DFT results

Within DFT (r2SCAN), Cr₃Co₂N in P4₁32, #213 is found to have a mean Bader charge (Cr) of 0.86 e, a mean Bader charge (Co) of -0.49 e and a mean Bader charge (N) of -1.60 e.
Within r2SCAN+rVV10, RbCdRuCl₆ in C2, #5 is found to have a magnetic moment of 0.11 μB per atom.